1. MoRe in P3m1, 4 GPa: PBE change in volume -1.378 %
2. SnCdO₂ in P4mm, 3 GPa: rev-vdW-DF2 change in volume -6.370 %